RPBE on rescaled r2SCAN geometries run on platinum dialuminide in #225, V_Al–O complex (remark: not checked against measurements; the lowest interstitial has a host atom off its site, which may take a high barrier to reach; in the undisturbed crystal it would dissolve less, bind to vacancies more strongly and perhaps move faster) finished: log₁₀ cv for 50% O trapping at 100 °C (cv in vacancies per host atom) = -4.1, log₁₀ cv for 50% O trapping at 400 °C (cv in vacancies per host atom) = -2.1, log₁₀ cv for 50% O trapping at 800 °C (cv in vacancies per host atom) = -1.2
r2SCAN+rVV10 on rescaled r2SCAN geometries run on WN in Pm-3m, O trapped at a vacancy of N (remark: not checked against measurements; the lowest interstitial has a host atom off its site, which may take a high barrier to reach; in the undisturbed crystal it would dissolve less, bind to vacancies much more strongly and perhaps move faster) finished: log₁₀ cv for 50% O trapping at 100 °C (cv in vacancies per host atom) = -42.3, log₁₀ cv for 50% O trapping at 400 °C (cv in vacancies per host atom) = -23.3, log₁₀ cv for 50% O trapping at 800 °C (cv in vacancies per host atom) = -14.5